AlYSc2O6 (P4/mmm) was studied in MACE-MPA-0 (machine-learned potential), where its formation energy equals -2.6 eV per atom.

hafnium titanium silicide (HfTi5Si6) (Pmmm, #47) was studied in DFT (PBEsol), where its formation energy equals -0.6 eV per atom.

Within PET-MAD-S 1.6 (machine-learned potential), zirconium tantalum nitride (Zr4Ta3N7) (C2/m, #12) is found to have a formation energy of -1.5 eV per atom.

In3GaS6 (R3) was studied in revTPSS, where its formation energy equals -0.6 eV per atom.

PbAlAsSe (P4/mmm) was studied in DFT (PBE), where its formation energy equals -0.2 eV per atom.

Sr2FeVO6 (I4/m) was studied in PBE+U, where its formation energy equals -2.7 eV per atom.

Within DFT (PBE), ordered Hg0.75Zn0.25Se0.25Te0.75 (R3m, #160) is found to have a formation energy of -0.2 eV per atom.

scandium indium aluminum nitride (ScInAlN3) (Imm2, #44) was studied in RPBE (remark: doubtful: it includes the strain energy of another functional's geometry), where its formation energy equals -0.6 eV per atom.

hafnium molybdenum nitride (HfMo2N3) (P-6m2, #187) was studied in DFT (PBEsol), where its formation energy equals -0.9 eV per atom.

Ge4SeTe3 (P4/mmm) was studied in DFT (PBEsol), where its formation energy equals -0.1 eV per atom.

Within PET-MAD-S 1.6 (machine-learned potential), intermetallic Ta3Ga2 (P4/mbm, #127) is found to have a formation energy of -0.3 eV per atom.

Within optB88-vdW, PtZnSeTe (P4/mmm, #123) is found to have a formation energy of -0.2 eV per atom.